Simulation summary

1. BaCu6Si2 in Cmcm, (130) surface: r2SCAN meta-GGA (remark: perhaps lowered by a distortion) specific surface energy 1.1 J/m²
2. Cs2PdGeO4 in P42/m, (001) surface: r2SCAN meta-GGA (remark: may be polar) specific surface energy 0.4 J/m²
3. ZnBeF4 in P3121: r2SCAN meta-GGA E_f -3.0 eV/atom
4. Ge2N3Na in Cmc21, orthorhombic: the study of doping limits (r²SCAN, against HSE06's band edges) p-type doping limit above the VBM 0.92 eV, depth of the n-type pinning level below the bottom of the conduction band -0.29 eV, max(n-type doping limit below CBM, p-type doping limit above VBM) 0.92 eV
5. LuScO2 in R-3m, (02-21) surface: r2SCAN meta-GGA specific surface energy 1.3 J/m²
6. Tl2CuVTe4 in Fddd: r²SCAN+rVV10 net magnetization 0.0 μ_B/atom
7. La2O7Zr2 in Fd-3m, cubic, (111) surface: r2SCAN meta-GGA (remark: may be polar) specific surface energy 1.5 J/m²
8. HfNORb in P4/nmm, tetragonal: r²SCAN+rVV10 bulk modulus B_0 80 GPa
9. Bi2CaSr in P-6m2, hexagonal: r²SCAN+rVV10 density 6.17 g/cm³, energy relative to competing phases 18 meV/atom, cohesive energy per atom 3.28 eV/atom, Fermi-level density of states 0.25 per eV per atom
10. Cu3LiO6Zr2 in C2/m, monoclinic: r2SCAN meta-GGA net magnetization 0.0 μ_B/atom
11. Re3Pt9B4 in P-62m: r2SCAN meta-GGA E_f -0.1 eV/atom
12. MoPo2 in P63/mmc, hexagonal: r²SCAN+rVV10 density 10.20 g/cm³, energy relative to competing phases 68 meV/atom, cohesive energy per atom 3.61 eV/atom